Simulation summary

| compound | system | method | remark | ΔE<sub>B</sub>(O 1s, initial state) with respect to the pristine-film O average [eV] | O 1s binding energy shift in the initial-state approximation, relative to the same atom without the defect [eV] |
|---|---|---|---|---|---|
| amorphous InGaZnO4 | O atom (bonded to 1 In, 1 Ga and 2 Zn; 3.94 Å from the defect) at an O vacancy holding one H (charge -1; as H on metal; the missing O was bonded to 1 In, 2 Ga and 1 Zn; nearest metals Ga at 2.0 Å, Zn at 2.0 Å, Ga at 2.2 Å, In at 2.4 Å and Zn at 3.3 Å) | r2SCAN | not checked against measurements; a learned potential made the glass; it may ionize in a larger cell; metals trap two of the electrons, and in HSE06 such forms are almost never as stable as charge +1; without the cell's charged background, about 0.2 eV higher per unit of positive charge; with the core hole its sign may differ | -0.81 | -0.03 |